First-principles data

1. Sr₂FeTaO₆ in P2₁/c, monoclinic, evaluated at temperature T = 600 K: r2SCAN+U lattice contribution to the thermal conductivity along a within one grain of size 100 nm 2.0 W m-1 K-1, b-axis κ_ph within one 100 nm crystallite 2.0 W m-1 K-1, lattice thermal conductivity κ_L of an individual 100 nm crystallite along the c axis 1.9 W m-1 K-1
2. Cs₈Ta₆O₁₉ in I4/m, tetragonal, evaluated at temperature T = 600 K: DFT-r2SCAN lattice contribution to the thermal conductivity along a within one grain of size 100 nm 0.38 W m-1 K-1, b-axis κ_ph within one 100 nm crystallite 0.38 W m-1 K-1, lattice thermal conductivity κ_L of an individual 100 nm crystallite along the c axis 0.42 W m-1 K-1
3. CaSnRuO₆ in P3̄1c, trigonal, evaluated at temperature T = 300 K: DFT-r2SCAN (remark: metallic, and in good metals electrons carry most of the heat; the lattice part leaves out scattering by electrons, so may be too high) lattice contribution to the thermal conductivity along a within one grain of size 100 nm 3.7 W m-1 K-1, b-axis κ_ph within one 100 nm crystallite 3.7 W m-1 K-1, lattice thermal conductivity κ_L of an individual 100 nm crystallite along the c axis 2.1 W m-1 K-1
4. HfGeS₃ in Pnma, orthorhombic, evaluated at temperature T = 300 K: r2SCAN+rVV10 lattice contribution to the thermal conductivity along a within one grain of size 100 nm 0.65 W m-1 K-1, b-axis κ_ph within one 100 nm crystallite 7.2 W m-1 K-1, lattice thermal conductivity κ_L of an individual 100 nm crystallite along the c axis 0.48 W m-1 K-1
5. ScTaO₄ in Pnc2, orthorhombic, evaluated at temperature T = 600 K: DFT-r2SCAN lattice contribution to the thermal conductivity along a within one grain of size 100 nm 3.6 W m-1 K-1, b-axis κ_ph within one 100 nm crystallite 3.9 W m-1 K-1, lattice thermal conductivity κ_L of an individual 100 nm crystallite along the c axis 3.3 W m-1 K-1
6. novgorodovaite (Ca₂(C₂O₄)Cl₂·2H₂O), evaluated at temperature T = 300 K: DFT-r2SCAN lattice contribution to the thermal conductivity along a within one grain of size 100 nm 3.8 W m-1 K-1, b-axis κ_ph within one 100 nm crystallite 2.4 W m-1 K-1, lattice thermal conductivity κ_L of an individual 100 nm crystallite along the c axis 2.6 W m-1 K-1
7. La₂GeS₅ in P2₁/c, monoclinic, evaluated at temperature T = 300 K: DFT-r2SCAN lattice contribution to the thermal conductivity along a within one grain of size 100 nm 1.1 W m-1 K-1, b-axis κ_ph within one 100 nm crystallite 1.2 W m-1 K-1, lattice thermal conductivity κ_L of an individual 100 nm crystallite along the c axis 1.1 W m-1 K-1
8. CoIrAsO₆ in P3̄1c, trigonal, evaluated at temperature T = 300 K: r2SCAN+U lattice contribution to the thermal conductivity along a within one grain of size 100 nm 7.0 W m-1 K-1, b-axis κ_ph within one 100 nm crystallite 7.0 W m-1 K-1, lattice thermal conductivity κ_L of an individual 100 nm crystallite along the c axis 3.9 W m-1 K-1